According to GGA-PBE, L12 VRh<sub>3</sub> (+2.4% strain along the [001] axis, no transverse cell relaxation) has a N(E) within ~0.2 eV of E<sub>F</sub> of 0.628 states/eV per atom and a ⟨v<sub>F</sub>⟩ of 4.651 10⁵ m/s.